Ga2 Ge1 Rh2 in No. 164, (101̄0) surface plane, 10.7 Å film
functional: r²SCAN+D3(BJ)-ATM
E_surf: 1.72 J/m^2

Cd1 Pb1 S1 Te1 in No. 160, (112̄0) surface plane, 4.2 Å film
functional: DFT-r2SCAN
E_surf: 0.15 J/m^2

Au5 Sb2 Sn2 in No. 12, (010) surface plane, 8.9 Å film
functional: DFT-PBEsol
remark: doubtful: the cells may differ in a second way, such as a distortion that only some of them made, so their differences needn't come from the stated change
E_surf: 0.50 J/m^2

Ba1 Bi2 Zn2 in No. 139, (100) surface plane, 10.0 Å film
functional: r²SCAN+D3(BJ)-ATM
E_surf: 0.48 J/m^2

CsAuTe in Pmma, (001) surface, 7.3 Å film
functional: DFT-PBEsol
E_surf: 0.09 J/m^2

Co1 Rh1 Ti1 Zn1 in No. 216, (110) surface plane, 8.3 Å film
functional: PET-OMat-S (machine-learned potential)
E_surf: 1.96 J/m^2

Bi2 Sr3 in No. 164, (112̄0) surface plane, 5.6 Å film
functional: r²SCAN+SOC
remark: doubtful: it includes the strain energy of another functional's geometry
E_surf: 0.51 J/m^2

Rh2CoAl in Fm-3m, (110) surface, 6.3 Å film
functional: DFT-HSE06
remark: doubtful: it includes the strain energy of another functional's geometry
E_surf: 2.01 J/m^2

TaFe in Pm-3m, (110) surface, 10.7 Å film
functional: EAM (force field)
E_surf: 2.35 J/m^2

Al1 C1 Nb1 Zr1 in No. 187, (112̄0) surface plane, 4.8 Å film
functional: SevenNet-l3i5 (machine-learned potential)
E_surf: 2.05 J/m^2

Mo1 N1 Zr1 in No. 129, (100) surface plane, 4.8 Å film
functional: DFT-PBEsol
E_surf: 3.16 J/m^2

Ti in No. 166, (112̄0) surface plane, 4.3 Å film
functional: DFT-PBEsol
E_surf: 2.03 J/m^2
experiment: Ti (phase not stated): mean surface energy 1.69 J/m² (at melting point)

Na3LiWO5 in P-1, (100) surface, 10.4 Å film
functional: DFT-PBEsol
E_surf: 0.88 J/m^2

Hf2 Mg1 Zr1 in No. 99, (110) surface plane, 10.9 Å film
functional: PET-OMAD-S (machine-learned potential)
E_surf: 1.49 J/m^2

Al4 Ni1 Zn1 in No. 141, (110) surface plane, 6.1 Å film
functional: BEEF-vdW
remark: doubtful: it includes the strain energy of another functional's geometry
E_surf: 1.28 J/m^2

YPd5Al2 in I4/mmm, (100) surface, 8.2 Å film
functional: BEEF-vdW
remark: doubtful: it includes the strain energy of another functional's geometry
E_surf: 1.48 J/m^2

Ba2MgS2I2 in I4/mmm, (100) surface, 12.4 Å film
functional: DFT-PBEsol
E_surf: 0.45 J/m^2

Au2 Cu13 in No. 2, (010) surface plane, 10.8 Å film
functional: EAM (force field)
E_surf: 1.78 J/m^2

As1 Ni1 Ti1 in No. 62, (001) surface plane, 10.6 Å film
functional: SevenNet-l3i5 (machine-learned potential)
E_surf: 1.60 J/m^2

Co4 Sb2 Sc1 in No. 136, (100) surface plane, 3.6 Å film
functional: DFT (LDA)
remark: doubtful: it includes the strain energy of another functional's geometry
E_surf: 1.75 J/m^2

Mg2Cd3S5 in I-4m2, (100) surface, 6.1 Å film
functional: DFT-PBEsol
E_surf: 0.54 J/m^2

K1 Li1 S1 in No. 129, (100) surface plane, 4.3 Å film
functional: DFT-HSE06
E_surf: 0.34 J/m^2

Al3 Pd1 Si2 Y3 in No. 189, (101̄0) surface plane, 11.8 Å film
functional: mBEEF
remark: doubtful: it includes the strain energy of another functional's geometry
E_surf: 1.14 J/m^2

In1 Rh3 in No. 59, (100) surface plane, 4.5 Å film
functional: DFT-PBEsol
E_surf: 1.56 J/m^2

Mg1 Sc1 Y2 in No. 99, (110) surface plane, 7.4 Å film
functional: SCAN+rVV10
remark: doubtful: it includes the strain energy of another functional's geometry
E_surf: 1.15 J/m^2

MgHfZrZn in P4mm, (110) surface, 6.5 Å film
functional: BLYP
remark: doubtful: it includes the strain energy of another functional's geometry
E_surf: 1.23 J/m^2

InGa2As2Sb in Imm2, (100) surface, 4.2 Å film
functional: PBEsol+D3(BJ)
remark: doubtful: it includes the strain energy of another functional's geometry
E_surf: 0.68 J/m^2

Ba1 Ir1 Ni1 Zn1 in No. 160, (112̄0) surface plane, 6.4 Å film
functional: BEEF-vdW
remark: doubtful: it includes the strain energy of another functional's geometry
E_surf: 0.92 J/m^2

Hf2 Ni2 Zn3 in No. 12, (100) surface plane, 4.1 Å film
functional: DFT (LDA)
remark: doubtful: it includes the strain energy of another functional's geometry
E_surf: 2.53 J/m^2

Ag3Cu in P4/nmm, (100) surface, 4.3 Å film
functional: EAM (force field)
E_surf: 1.12 J/m^2

Co3Ni in R-3m, (11-20) surface, 3.7 Å film
functional: DFT-HSE06
remark: doubtful: it includes the strain energy of another functional's geometry
E_surf: 1.93 J/m^2

Ba5 Ca1 in No. 38, (010) surface plane, 8.5 Å film
functional: DFT-PBEsol
remark: doubtful: the cells may differ in a second way, such as a distortion that only some of them made, so their differences needn't come from the stated change
E_surf: 0.40 J/m^2